Simulation summary

Cu3ZnV4O14 (space group P1)
functional: r2SCAN+U
nearest-neighbour V–O distance: 1.65 Å
nearest-neighbour Cu–O distance: 1.91 Å
nearest-neighbour Zn–O distance: 1.98 Å

LiCaNiF6 (space group P-31c, trigonal)
functional: r2SCAN+U
m*_DOS (electrons): 16 m_0
conduction band effective density of states N_c at 300 K: 1.7e+21 cm^-3
energy separation to the next conduction band of the same spin: 1.42 eV
hole effective mass m_p*: 13 m_0
hole DOS effective mass: 16 m_0
effective density of states for holes at T = 300 K: 1.6e+21 cm^-3

YPt2Cu3 (space group Imm2)
functional: r²SCAN
real relative permittivity (n² − k²) at 633 nm: -2.6
imaginary part of the dielectric function at 633 nm: 24

CuAlAsO (space group P4/nmm, tetragonal)
functional: r²SCAN
real relative permittivity (n² − k²) at 633 nm: 3.1
imaginary part of the dielectric function at 633 nm: 12

NaTlAg2Te2 (space group P-3m1, trigonal)
functional: r2SCAN+rVV10
average QTAIM atomic volume of Na: 9.9 Å3
average QTAIM atomic volume of Tl: 29.9 Å3
average QTAIM atomic volume of Ag: 24.2 Å3
average QTAIM atomic volume of Te: 38.0 Å3

Sc4CoCu2Ga (space group R-3m, rhombohedral)
functional: r²SCAN
remark: metallic, and in good metals electrons carry most of the heat
Pugh ratio (K/G): 1.87
longitudinal wave velocity: 5.38 km/s
transverse wave speed c_T: 3.01 km/s
average sound velocity: 3.35 km/s
Debye temperature: 387 K
lower limit of lattice thermal conductivity: 0.96 W/m·K

C18H24CuN2O12 (space group P-1, triclinic)
functional: r2SCAN+rVV10
magnetization: 0.023 T

TlH3As4O12 (space group P1, triclinic)
functional: r²SCAN
formation energy per atom: -1.2 eV atom⁻¹